First-principles data

Task: estimate the r2SCAN meta-GGA result for barium germanate (P$\bar{6}$2m).
Answer: hole mass (in the ab plane) 15 m_e and hole mass (along c) 0.97 m_e

Q: What does r²SCAN+rVV10 give for BaAg$_{4}$Br$_{6}$ (I$\bar{4}$2m)?
A: The hole mass (in the ab plane) is 1.3 m_e and the hole mass (along c) is 7.3 m_e.

Task: estimate the r²SCAN+rVV10 result for K(H$_{2}$SeO$_{3}$)(HSeO$_{3}$) (P2$_{1}$/c).
Answer: hole mass (at 13° from a) 5.8 m_e, hole mass (at 13° from the normal to the ab plane) 15 m_e and hole mass (along b) 22 m_e

Task: estimate the r²SCAN+rVV10 result for RbLiGeBr4 (P21/m).
Answer: hole mass (at 4° from a) 1.4 m_e, hole mass (along b) 3.1 m_e and hole mass (at 4° from the normal to the ab plane) 9.0 m_e